* As1 In3 P2 [P3m1], (11-20) surface, thickness t = 8.5 Å: r2SCAN+D3(BJ) E_vac − E_VBM 5.3 eV
* Al1 Cu1 [P-1]: DFT-r2SCAN electronic density of states near the Fermi level (within about 0.4 eV) 0.205 states/eV per atom